Simulation summary

At the r2SCAN + harmonic transition-state theory level, a Ge dangling bond (backed by three O) near the interface of GeO2 on Ge(001) (3.7 Å into the amorphous GeO2 from interface 2, total charge 0, reaction: Ge-Cl + H2O → Ge-OH + HCl) (remark: one path at one site in one model; an end point may not be fully relaxed; only H's modes are counted, with one too many at the saddle; no tunnelling; not checked against measurements) shows a forward kinetic isotope effect, k_H/k_D, at 125 °C of 3.1, a forward kinetic isotope effect, k_H/k_D, at 400 °C of 1.8, a kinetic isotope effect on the reverse rate constant, k_H/k_D, at 125 °C of 1.5 and a kinetic isotope effect on the reverse rate constant, k_H/k_D, at 400 °C of 1.3.
At the LDA level, Sc-doped zinc-blende Zn0.67Mg0.33O (12.5% of cation sites) with 6.25% compensating cation vacancies (0 GPa, Zn23Mg16Sc6O48 quasirandom supercell, single configuration) (remark: not checked against measurements) shows a cell parameter a of 4.517 Å.
At the r2SCAN level, an In atom (bonded to 6 O; 3.85 Å from the defect) at an O vacancy with one H 2.1 Å away (charge -1; as H on metal; the missing O was bonded to 3 In; the metals nearest to the vacant site are In at 1.6 Å, In at 1.8 Å, In at 2.1 Å, In at 3.6 Å and In at 3.8 Å) in amorphous In2O3 (remark: not checked against measurements; a learned potential made the glass; it may ionize in a larger cell; metals trap two of the electrons, and in HSE06 such forms are almost never as stable as charge +1; without the cell's charged background, about 0.2 eV higher per unit of positive charge; with the core hole its sign may differ) shows an initial-state In 1s core-level shift (CLS) from the mean In binding energy in the defect-free film of -0.52 eV and an initial-state indium 1s core-electron binding energy minus that of the same atom without the defect of -0.06 eV.
According to r2SCAN-D4/SMD//B3LYP-D4, the oxidation of the Si-C linkage of Si(OH)F2-CH2SiH3 (a SiC or SiCO cluster model) by H2SO5 in aqueous solution (3 explicit H2O added, c(etchant) = 1 mol/L, etchant parts already associated, alternative path other than the lowest, multistep oxidation) (remark: this method missed its lab check) has a ΔG‡ at 25 °C (maximum rise in G from the reactants or any prior minimum) of 81.7 kJ mol⁻¹.
According to r2SCAN on r2SCAN+rVV10 geometries, a free-standing (100) film of 6 cation layers cut from non-polar orthorhombic (Pbcn) ZrO2 (indexed on a 5.0 × 5.6 × 5.2 Å cell, with 1 HF taken up on each face per 29 Å² cell) (remark: not checked against measurements; the Pbcn crystal isn't quite a minimum) has a surface energy σ (mean of both faces, relative to the crystal and free HF at 0 K) of 0.53 J/m^2 and a relative energy ΔE taking the bulk m-phase (P21/c) and isolated HF at 0 K as zero of 285.0 meV per cation.
At the transition-state theory on r2SCAN+rVV10 level, the reaction Ge-S + H2 → Ge-H + H-S of one molecule with one Ge-S bond in non-crystalline GeS2 (one site picked for a low-lying product, d(Ge–S) = 2.14 Å, ∠Ge–S–Ge = 104°, attacked Ge bound to 3 S, leaving S to 2 Ge) (remark: not checked against measurements; a learned potential made the glass; the attacked bond doesn't fully break; no tunnelling or back reaction) shows a log10(A/s⁻¹) at 900 °C (ZPE term included in A) of 8.9.
At the r2SCAN+rVV10 level, Sn4 cluster on Ag(111) (minimum-energy piled-up or vertical arrangement) shows a shortest Sn-Sn bond length in the cluster of 2.91 Å, a shortest bond length to surface Ag of 2.76 Å, a sum of the Bader charges of the cluster atoms of 0.44 e, a Hirshfeld-partitioned net spin moment on the supported cluster of 0.0 μ_B and an adhesion energy relative to the free cluster frozen in its supported geometry (positive = bound) of 5.72 eV.
According to LAK on r2SCAN geometries, an O atom (bonded to 3 Ga at 1.80 to 1.97 Å) in amorphous oxide with a metal composition of In:Ga:Zn = 1:2:1 (quenched, defect-free, sample ID 8) (remark: such values missed their lab check; a learned potential made the glass) has a ¹⁷O quadrupole coupling constant (C_Q) of 5.28 MHz.